At the optB88-vdW level, Ge substituting for C in LuB2C [Pbam] (1 in 8) (remark: doubtful: it includes the strain energy of another functional's geometry) shows a substitution energy of 3.99 eV.
According to MS-PBEl, vanadium at the hafnium position in SrHfO3 (strontium hafnium oxide) [R-3c] (1 in 6) (remark: doubtful: it includes the strain energy of another functional's geometry) has a substitution energy of 3.50 eV.
At the PBEsol level, iron at the nickel position (FeNi) (site 2 of 3) in GeNi3Pd3Si5 [P4mm] (1 in 12) shows a substitution energy of -0.26 eV.
According to AM05, bismuth at the antimony position (BiSb) in AuSbSn [F-43m] (1 in 8) (remark: doubtful: it includes the strain energy of another functional's geometry) has a substitution energy of -0.02 eV.